RPBE run on a single H adatom on W(110) (remark: not checked against measurements) finished: ΔE_ads from the free atom (negative = exothermic) = -2.935 eV